At the r2SCAN+rVV10 level, AgInSnSe4 (Imma) shows an average QTAIM atomic volume of Ag of 23.9 Å^3, an average QTAIM atomic volume of In of 16.7 Å^3, an average QTAIM atomic volume of Sn of 17.4 Å^3 and an average QTAIM atomic volume of Se of 30.5 Å^3.

At the DFT (r2SCAN) level, Li2B24C (P-4n2) shows an average QTAIM atomic volume of Li of 2.7 Å^3, an average QTAIM atomic volume of B of 7.4 Å^3 and an average QTAIM atomic volume of C of 13.8 Å^3.

According to DFT (r2SCAN), Ti5Fe4Sb4 (R3m) has an average QTAIM atomic volume of Ti of 11.3 Å^3, an average QTAIM atomic volume of Fe of 15.6 Å^3 and an average QTAIM atomic volume of Sb of 25.2 Å^3.

According to r2SCAN+rVV10, CsTbHgSe3 (Cmcm) has an average QTAIM atomic volume of Cs of 37.4 Å^3, an average QTAIM atomic volume of Tb of 16.9 Å^3, an average QTAIM atomic volume of Hg of 24.0 Å^3 and an average QTAIM atomic volume of Se of 35.7 Å^3.

At the r2SCAN+rVV10 level, La6Al3Se14 (P3) shows an average QTAIM atomic volume of La of 21.5 Å^3, an average QTAIM atomic volume of Al of 5.9 Å^3 and an average QTAIM atomic volume of Se of 32.5 Å^3.

At the DFT (r2SCAN) level, RhIr3ZnB3 (Pmmm) shows an average QTAIM atomic volume of Rh of 14.6 Å^3, an average QTAIM atomic volume of Ir of 15.6 Å^3, an average QTAIM atomic volume of Zn of 11.2 Å^3 and an average QTAIM atomic volume of B of 6.2 Å^3.

According to r2SCAN+U, KMn4(PO4)3 (Pnma) has an average QTAIM atomic volume of K of 19.7 Å^3, an average QTAIM atomic volume of Mn of 10.9 Å^3, an average QTAIM atomic volume of P of 2.8 Å^3 and an average QTAIM atomic volume of O of 15.5 Å^3.

According to DFT (r2SCAN), NbCo4Ir (F-43m) has an average QTAIM atomic volume of Nb of 12.7 Å^3, an average QTAIM atomic volume of Co of 10.7 Å^3 and an average QTAIM atomic volume of Ir of 18.8 Å^3.

According to r2SCAN+rVV10, BiHfSe (C2/m) has an average QTAIM atomic volume of Bi of 33.3 Å^3, an average QTAIM atomic volume of Hf of 15.2 Å^3 and an average QTAIM atomic volume of Se of 29.1 Å^3.

At the r2SCAN+U level, RbBaUI6 (P-31c) shows an average QTAIM atomic volume of Rb of 32.0 Å^3, an average QTAIM atomic volume of Ba of 30.3 Å^3, an average QTAIM atomic volume of U of 24.5 Å^3 and an average QTAIM atomic volume of I of 59.9 Å^3.

According to DFT (r2SCAN), Y4Pd2O (P21/m) has an average QTAIM atomic volume of Y of 18.8 Å^3, an average QTAIM atomic volume of Pd of 38.1 Å^3 and an average QTAIM atomic volume of O of 13.8 Å^3.

At the DFT (r2SCAN) level, Ti5N3H2 (R-3m) shows an average QTAIM atomic volume of Ti of 9.4 Å^3, an average QTAIM atomic volume of N of 11.2 Å^3 and an average QTAIM atomic volume of H of 6.7 Å^3.

According to r2SCAN+rVV10, SnCl4 (P21/c) has an average QTAIM atomic volume of Sn of 16.0 Å^3 and an average QTAIM atomic volume of Cl of 33.2 Å^3.

According to r2SCAN+rVV10, full-Heusler Na2TlSb has an average QTAIM atomic volume of Na of 9.6 Å^3, an average QTAIM atomic volume of Tl of 35.5 Å^3 and an average QTAIM atomic volume of Sb of 50.3 Å^3.

At the r2SCAN+rVV10 level, C12H16BN6NaS3 (P-1) shows an average QTAIM atomic volume of Na of 10.5 Å^3, an average QTAIM atomic volume of B of 1.8 Å^3, an average QTAIM atomic volume of C of 9.7 Å^3, an average QTAIM atomic volume of N of 11.1 Å^3, an average QTAIM atomic volume of H of 6.6 Å^3 and an average QTAIM atomic volume of S of 31.9 Å^3.

At the DFT (r2SCAN) level, Ir2CoGa (Fm-3m) shows an average QTAIM atomic volume of Ir of 17.2 Å^3, an average QTAIM atomic volume of Co of 9.4 Å^3 and an average QTAIM atomic volume of Ga of 9.5 Å^3.

According to DFT (r2SCAN), Y3Zn2Ga9 (Immm) has an average QTAIM atomic volume of Y of 16.4 Å^3, an average QTAIM atomic volume of Zn of 16.4 Å^3 and an average QTAIM atomic volume of Ga of 19.5 Å^3.

At the DFT (r2SCAN) level, FrOCN (Ima2) shows an average QTAIM atomic volume of Fr of 41.3 Å^3, an average QTAIM atomic volume of C of 7.7 Å^3, an average QTAIM atomic volume of O of 19.4 Å^3 and an average QTAIM atomic volume of N of 22.5 Å^3.

At the r2SCAN+rVV10 level, Ba3SnAs3 (Pnma) shows an average QTAIM atomic volume of Ba of 29.5 Å^3, an average QTAIM atomic volume of Sn of 26.8 Å^3 and an average QTAIM atomic volume of As of 39.9 Å^3.

At the r2SCAN+rVV10 level, Cs2MnSnS4 (Fddd) shows an average QTAIM atomic volume of Cs of 39.3 Å^3, an average QTAIM atomic volume of Mn of 14.2 Å^3, an average QTAIM atomic volume of Sn of 17.7 Å^3 and an average QTAIM atomic volume of S of 36.5 Å^3.

According to r2SCAN+U, ErCu(TeO3)2Br (P21/c) has an average QTAIM atomic volume of Er of 12.3 Å^3, an average QTAIM atomic volume of Cu of 10.8 Å^3, an average QTAIM atomic volume of Te of 20.2 Å^3, an average QTAIM atomic volume of Br of 37.0 Å^3 and an average QTAIM atomic volume of O of 14.0 Å^3.

At the DFT (r2SCAN) level, ordered In0.25Ga0.75N (P3m1) shows an average QTAIM atomic volume of In of 14.1 Å^3, an average QTAIM atomic volume of Ga of 9.6 Å^3 and an average QTAIM atomic volume of N of 14.0 Å^3.

According to r2SCAN+rVV10, BaP (Pbca) has an average QTAIM atomic volume of Ba of 29.6 Å^3 and an average QTAIM atomic volume of P of 35.1 Å^3.

According to DFT (r2SCAN), Cu5AgAl2 (Pbam) has an average QTAIM atomic volume of Cu of 13.8 Å^3, an average QTAIM atomic volume of Ag of 17.9 Å^3 and an average QTAIM atomic volume of Al of 8.1 Å^3.